Calculated properties

SrRu2As2 in I4/mmm, (100) surface, 8.3 Å film
functional: GGA-PBE
electronic density of states near the Fermi level (within about 0.2 eV): 0.825 states/eV per atom